First-principles data

Q: What does r²SCAN+rVV10 give for monoclinic CoNi₃GeSi₃ [Pm] (remark: doubtful: it includes the strain energy of another functional's geometry)?
A: The formation energy is -0.43 eV per atom.

Q: What does DFT (PBE) give for monoclinic ordered GaAs₀.₇₅Sb₀.₂₅ [Cm] (remark: doubtful: it includes the strain energy of another functional's geometry)?
A: The formation energy is -0.25 eV per atom.

Task: estimate the MS2 result for tetragonal Ba₂FeTaO₆ (barium iron tantalate) [P4/mmm] (remark: not the ground state; doubtful: it includes the strain energy of another functional's geometry).
Answer: formation energy -2.72 eV per atom

Task: estimate the r²SCAN+SOC result for trigonal Cu₂AuCl₃ [P3̄m1] (remark: doubtful: it includes the strain energy of another functional's geometry).
Answer: formation energy -0.24 eV per atom

Q: What does WC give for monoclinic PdNi₃Si₄ [Pm] (remark: doubtful: it includes the strain energy of another functional's geometry)?
A: The formation energy is -0.55 eV per atom.

Q: What does SevenNet-l3i5 (machine-learned potential) give for trigonal LaLuAl₂O₆ [P3̄m1]?
A: The formation energy is -3.18 eV per atom.

Task: estimate the PET-OMat-S (machine-learned potential) result for trigonal MgCd₃Zn₂Te₆ [P3m1].
Answer: formation energy -0.52 eV per atom

Task: estimate the SCAN result for Ba2BiTaO6 [R-3] (remark: doubtful: it includes the strain energy of another functional's geometry).
Answer: formation energy -2.77 eV per atom